First-principles data

Formula & Functional & Remark & Highest phonon wavenumber at q = 0 (without LO–TO splitting) [cm-1] \\
\hline
double perovskite O$_{6}$RuSr$_{2}$Tb & r²SCAN & without LO-TO splitting & 758 \\